Calculated properties

DFT (PBEsol) run on V2Cu3Au [Pm] finished: mean Au–neighbor distance (10 nearest neighbors) = 2.648 Å, mean Cu–neighbor distance (10 nearest neighbors) = 2.609 Å
DFT (r2SCAN) run on rock-salt indium monoselenide, (0 0 1)-oriented surface, 17.4 Å thick film finished: mean NN distance = 2.908 Å, distance between the top and bottom atomic planes of the slab = 15.01 Å, minimum interatomic distance = 2.871 Å